Simulation summary

Within DFT-PBEsol, PtNiAl$_2$ [P4/mmm, tetragonal] (strained +1.12% in shear between [010] and [001]) is found to have a DOS near E$_F$ (about ±0.2 eV) of 0.381 states/eV per atom, an average Fermi velocity of 7.574 10⁵ m/s, an elastic strain energy of 0.560 meV/atom and a σ$_{shear}$ of 1.185 GPa. half-Heusler MgCuSb was studied in AM05, where its DOS near E$_F$ (about ±0.2 eV) equals 0.141 states/eV per atom. Within DFT-r2SCAN, NiAl$_2$ [P-3m1, trigonal] (+0.5% (0001) biaxial strain) is found to have a DOS near E$_F$ (about ±0.2 eV) of 0.395 states/eV per atom, an elastic strain energy of 0.558 meV/atom and a direction-averaged in-plane stress σ$_{ip}$ (positive for tension) of 1.420 GPa. Within DFT-PBE, ordered Ba$_{0.5}$Sr$_{0.5}$VO$_3$ [Fm-3m, cubic] is found to have a DOS near E$_F$ (about ±0.2 eV) of 0.330 states/eV per atom. Within DFT-PBEsol, NbCrSe2 [P-6m2] (remark: not the ground state) is found to have a DOS near E$_F$ (about ±0.2 eV) of 0.395 states/eV per atom, an average Fermi velocity of 3.468 10⁵ m/s, a spin polarisation in the vicinity of the Fermi level of 37.49 % and a highest spin moment of any atom of 3.429 μB. ThRu2 [Fd-3m] (+1% biaxial strain in the (001) plane) was studied in DFT-r2SCAN (remark: doubtful: the average over energy may be far from the value at the Fermi level itself, and can even change the other way), where its DOS near E$_F$ (about ±0.2 eV) equals 1.178 states/eV per atom. Within PBE+D3(BJ), WPCl [P-6m2, hexagonal] (at 0.5 GPa) is found to have a DOS near E$_F$ (about ±0.2 eV) of 0.638 states/eV per atom. CsYNi$_4$As$_4$ [C2/m, monoclinic] was studied in DFT-PBEsol, where its DOS near E$_F$ (about ±0.2 eV) equals 0.615 states/eV per atom. Within DFT (LDA), TaPbS$_3$Te [P3m1, trigonal] (at 0.5 GPa) is found to have a DOS near E$_F$ (about ±0.2 eV) of 0.547 states/eV per atom. MoRu2Al [Fm-3m] was studied in DFT-PBE, where its DOS near E$_F$ (about ±0.2 eV) equals 0.966 states/eV per atom and its average Fermi velocity equals 2.391 10⁵ m/s. Co2NiAgAl4 [Pmmm] (-0.5% uniaxial strain along [100]) was studied in DFT-PBE, where its DOS near E$_F$ (about ±0.2 eV) equals 0.391 states/eV per atom, its spin polarisation in the vicinity of the Fermi level equals 2.43 % and its highest spin moment of any atom equals 0.596 μB. Ag [R-3m, rhombohedral] (at 8 GPa) was studied in WC, where its DOS near E$_F$ (about ±0.2 eV) equals 0.271 states/eV per atom and its average Fermi velocity equals 13.03 10⁵ m/s. NbC [P-6m2] (on the lattice of NbN) was studied in TPSS, where its DOS near E$_F$ (about ±0.2 eV) equals 0.746 states/eV per atom and its average Fermi velocity equals 4.045 10⁵ m/s. Within DFT-r2SCAN, CoCu5 [P4/mmm] is found to have a DOS near E$_F$ (about ±0.2 eV) of 0.388 states/eV per atom, a spin polarisation in the vicinity of the Fermi level of -31.78 % and a highest spin moment of any atom of 1.913 μB. An isolated sheet of CuAlPBr (biaxial strain ε$_∥$ = +0.5%) was studied in DFT-PBE, where its DOS near E$_F$ (about ±0.2 eV) equals 0.513 states/eV per atom, its elastic strain energy equals 0.254 meV/atom and its mean in-plane 2D stress (positive = tensile) equals 0.321 N/m. Within DFT-PBE, PtAgCuAl [Pmmm] (+1.2% uniaxial strain along [001]) is found to have a DOS near E$_F$ (about ±0.2 eV) of 0.376 states/eV per atom, an elastic strain energy of 0.828 meV/atom and an axial stress under uniaxial loading (tensile positive) of 1.544 GPa. ordered W$_{0.25}$Mo$_{0.75}$N [P-6m2, hexagonal] was studied in DFT-r2SCAN, where its DOS near E$_F$ (about ±0.2 eV) equals 0.339 states/eV per atom. ScRuZn$_2$ [Fm-3m, cubic] was studied in revPBE, where its DOS near E$_F$ (about ±0.2 eV) equals 1.094 states/eV per atom and its average Fermi velocity equals 3.294 10⁵ m/s. Ni6BSi2 [P-62m] (-0.5% biaxial strain in the (0001) plane) was studied in rSCAN, where its DOS near E$_F$ (about ±0.2 eV) equals 0.427 states/eV per atom. Within DFT-PBE, ordered ZnSe$_{0.5}$Te$_{0.5}$ [P-6m2, hexagonal] is found to have a DOS near E$_F$ (about ±0.2 eV) of 0.230 states/eV per atom and an average Fermi velocity of 5.043 10⁵ m/s. Within r2SCAN+rVV10, YReOs2Si2 [Cmmm] (at 3 GPa) is found to have a DOS near E$_F$ (about ±0.2 eV) of 0.646 states/eV per atom. HfTi$_3$CN$_3$ [Amm2, orthorhombic] was studied in DFT-PBE, where its DOS near E$_F$ (about ±0.2 eV) equals 0.341 states/eV per atom. Within optB88-vdW, Sc$_2$V$_2$PtCu [P4/mmm, tetragonal] (at 4 GPa) is found to have a DOS near E$_F$ (about ±0.2 eV) of 0.926 states/eV per atom. Within DFT-PBEsol, PdCuSn$_2$ [Pnnm, orthorhombic] (in the unit cell of AuCuSn$_2$) is found to have a DOS near E$_F$ (about ±0.2 eV) of 0.440 states/eV per atom. Within LAK, ordered Mg$_{0.5}$Zn$_{0.5}$Au$_3$ [P4/mmm, tetragonal] is found to have a DOS near E$_F$ (about ±0.2 eV) of 0.286 states/eV per atom. Fe$_2$Si [P6$_3$/mmc, hexagonal] (at 6 GPa) was studied in DFT-PBE, where its DOS near E$_F$ (about ±0.2 eV) equals 0.836 states/eV per atom, its spin polarisation in the vicinity of the Fermi level equals -43.96 % and its highest spin moment of any atom equals 2.199 μB. AlBNAs [Pmm2] (at 12 GPa) was studied in TPSS, where its DOS near E$_F$ (about ±0.2 eV) equals 0.178 states/eV per atom and its average Fermi velocity equals 8.707 10⁵ m/s. Within r2SCAN+rVV10, GaSbI [P-3m1, trigonal] is found to have a DOS near E$_F$ (about ±0.2 eV) of 0.350 states/eV per atom. Within DFT (LDA), NbTi$_3$Si$_4$ [Pmmm, orthorhombic] is found to have a DOS near E$_F$ (about ±0.2 eV) of 0.567 states/eV per atom. Within DFT-PBE, WAs2 [C2/m] (+3% uniaxial strain along [100], other dimensions held) is found to have a DOS near E$_F$ (about ±0.2 eV) of 0.462 states/eV per atom, an elastic strain energy of 12.79 meV/atom and an axial stress under uniaxial loading (tensile positive) of 7.244 GPa. ReTiS2Se2 [P3m1] was studied in rev-vdW-DF2, where its DOS near E$_F$ (about ±0.2 eV) equals 0.784 states/eV per atom, its spin polarisation in the vicinity of the Fermi level equals 44.35 % and its highest spin moment of any atom equals 0.584 μB. B2 RuAl [Pm-3m, cubic] (+0.5% (111) biaxial strain) was studied in DFT-PBE, where its DOS near E$_F$ (about ±0.2 eV) equals 0.799 states/eV per atom, its average Fermi velocity equals 5.521 10⁵ m/s, its elastic strain energy equals 0.935 meV/atom and its direction-averaged in-plane stress σ$_{ip}$ (positive for tension) equals 2.023 GPa.